Simulation summary

Bi₃GaSc₂ (P6̄m2, No. 187), Gaᵢ (q = 0), supercell size: 24 atoms, reference: pure elements
functional: PET-MAD-S 1.6 (machine-learned potential)
remark: doubtful
defect formation enthalpy ΔHf: 0.4 eV

GeBiSbSe4, neutral Se-on-Sb antisite in a sheet, 28-atom cell, from the pure elements
functional: rev-vdW-DF2
defect formation enthalpy ΔHf: 1.2 eV

Ga₃AsSb₂ (P3m1, No. 156), Sb(As) (q = 0), supercell size: 24 atoms, reference: pure elements
functional: DFT (PBEsol)
remark: doubtful: it includes the strain energy of another functional's geometry
defect formation enthalpy ΔHf: 0.1 eV

Mo₃WN₄ (P6̄m2, No. 187), Vac(N) (q = 0) (next to 3 Mo and 3 W), supercell size: 32 atoms, reference: pure elements
functional: DFT-LDA
remark: doubtful: it includes the strain energy of another functional's geometry
defect formation enthalpy ΔHf: 3.0 eV

Sn₂Ge₇Si₇ (C2, No. 5), Vac(Ge) (q = 0) (site 4 of 4), supercell size: 32 atoms, reference: pure elements
functional: PET-OMat-S (machine-learned potential)
defect formation enthalpy ΔHf: 2.3 eV

AlGa₂InSb₄ (Pmm2, No. 25), Vac(Sb) (q = 0) (next to 2 Al and 2 Ga), supercell size: 32 atoms, reference: pure elements
functional: DFT (PBEsol)
defect formation enthalpy ΔHf: 3.0 eV

cubic double perovskite cesium silver indium bromide, Vac(In) (q = 0), supercell size: 40 atoms, reference: pure elements
functional: DFT-LDA
remark: doubtful: it includes the strain energy of another functional's geometry
defect formation enthalpy ΔHf: 3.6 eV

ZnCdO₂ (P3m1, No. 156), Vac(O) (q = 0) (next to 1 Cd and 3 Zn), supercell size: 36 atoms, reference: pure elements
functional: DFT (PBE)
defect formation enthalpy ΔHf: 3.0 eV

Sn₂SiGe₃ (P3m1, No. 156), Vac(Sn) (q = 0) (site 2 of 2), supercell size: 24 atoms, reference: pure elements
functional: SevenNet-l3i5 (machine-learned potential)
defect formation enthalpy ΔHf: 1.3 eV

MoWS₂Te₂ (P3m1, No. 156), Vac(Mo) (q = 0) (next to 6 S), supercell size: 36 atoms, reference: pure elements
functional: PBE+D3(BJ)
defect formation enthalpy ΔHf: 5.9 eV

CdZnSSe (P3m1), neutral S-on-Se antisite, under +1% of biaxial strain in the (0001) plane (on the ordered crystal's own axes), 36-atom cell, from the pure elements
functional: PBE+D3
remark: doubtful: it includes the strain energy of another functional's geometry
defect formation enthalpy ΔHf: -0.1 eV

BaSrTi2O6 (Pm), neutral O interstitial, 30-atom cell, from the pure elements
functional: DFT (r2SCAN)
remark: doubtful: it includes the strain energy of another functional's geometry
defect formation enthalpy ΔHf: 1.9 eV

LiBeIrCu (F-43m), neutral Li-on-Be antisite, 32-atom cell, from the pure elements
functional: DFT (PBEsol)
defect formation enthalpy ΔHf: 1.4 eV

Ta₅Zr₂C₇ (P1̄, No. 2), Vac(C) (q = 0) (site 3 of 4), supercell size: 28 atoms, reference: pure elements
functional: DFT (PBE)
remark: doubtful: it includes the strain energy of another functional's geometry
defect formation enthalpy ΔHf: 0.5 eV

W₂Ta₂Ge₃Si₅ (Pm, No. 6), Vac(Ta) (q = 0) (next to 3 Ge and 7 Si), supercell size: 24 atoms, reference: pure elements
functional: DFT (PBEsol)
defect formation enthalpy ΔHf: 3.5 eV

Cd₃Mg₃S₅Se (P3m1, No. 156), Hᵢ (q = 0), supercell size: 36 atoms, reference: pure elements
functional: LAK
remark: doubtful: it includes the strain energy of another functional's geometry
defect formation enthalpy ΔHf: 2.1 eV

CuMg (P4mm, No. 99), Mg(Cu) (q = 0) (13-fold site), 24-atom simulation cell, Cu-rich chemical potentials
functional: PET-OMat-S (machine-learned potential)
defect formation enthalpy ΔHf: 0.4 eV

Cd₃SSe₂ (Cm, No. 8), Vac(Cd) (q = 0) (site 4 of 6), supercell size: 36 atoms, reference: pure elements
functional: DFT (PBEsol)
remark: doubtful
defect formation enthalpy ΔHf: 3.4 eV

HfZrO₄ (HZO) (P2₁/m, No. 11), Vac(O) (q = 0) (site 2 of 4), supercell size: 24 atoms, reference: pure elements
functional: DFT (PBEsol)
defect formation enthalpy ΔHf: 6.0 eV

GaAl₂Sc₃N₆ (R3, No. 146), Vac(Sc) (q = 0), supercell size: 24 atoms, reference: pure elements
functional: AM05
remark: doubtful: it includes the strain energy of another functional's geometry
defect formation enthalpy ΔHf: 10.0 eV

cubic zirconium carbide, Vac(C) (q = 0), 32-atom simulation cell, C-rich chemical potentials
functional: optB86b-vdW
remark: doubtful: it includes the strain energy of another functional's geometry
defect formation enthalpy ΔHf: 1.4 eV

KCd4P3 (R-3m), neutral P vacancy (4-fold site), under -3% of biaxial strain in the (0001) plane, 32-atom cell, from the pure elements
functional: DFT (PBEsol)
defect formation enthalpy ΔHf: 1.3 eV

Ge₃N₄ (germanium nitride) (I4̄3d, No. 220), Vac(Ge) (q = 0), 28-atom simulation cell, N-rich chemical potentials
functional: SevenNet-0 (machine-learned potential)
defect formation enthalpy ΔHf: 8.2 eV

Rh3Si2 (P-3m1), neutral Rh vacancy (11-fold site), under -1% of biaxial strain in the (0001) plane, 30-atom cell, Si-rich
functional: DFT (PBEsol)
defect formation enthalpy ΔHf: 1.1 eV

Ga₃In₅Ir₄ (P4̄3m, No. 215), Hᵢ (q = 0), supercell size: 48 atoms, reference: pure elements
functional: DFT-LDA
remark: doubtful: it includes the strain energy of another functional's geometry
defect formation enthalpy ΔHf: -0.2 eV

LiC (Immm, No. 71), Cᵢ (q = 0), 32-atom simulation cell, C-rich chemical potentials
functional: SevenNet-0+D3(BJ) (machine-learned potential)
defect formation enthalpy ΔHf: 1.6 eV

V₂W₂S₅Te₃ (Cm, No. 8), Va(V) (q = 0) (site 2 of 2), supercell size: 24 atoms, reference: pure elements
functional: SevenNet-0 (machine-learned potential)
remark: doubtful: it includes the strain energy of another functional's geometry
defect formation enthalpy ΔHf: 3.1 eV

AlB₄N₃P₂ (Cm, No. 8), Al(P) (q = 0) (4-fold site), supercell size: 30 atoms, reference: pure elements
functional: PET-OMat-S (machine-learned potential)
defect formation enthalpy ΔHf: 1.6 eV

CsBC7 (Amm2), neutral Cs vacancy, 36-atom cell, from the pure elements
functional: PW91
remark: doubtful: it includes the strain energy of another functional's geometry
defect formation enthalpy ΔHf: 2.1 eV

SnSi₃ (Cmcm, No. 63), Fᵢ (q = 0), 32-atom simulation cell, Si-rich chemical potentials
functional: DFT (r2SCAN)
defect formation enthalpy ΔHf: -2.0 eV

R8 germanium, Vac(Ge) (q = 0) (site 1 of 2), supercell size: 32 atoms, reference: pure elements
functional: GFN1-xTB (tight binding)
defect formation enthalpy ΔHf: 0.3 eV

In5As2Sb3 (Cm), neutral In vacancy (site 5 of 5), 30-atom cell, from the pure elements
functional: PET-OMat-S+D3(BJ) (machine-learned potential)
defect formation enthalpy ΔHf: 2.1 eV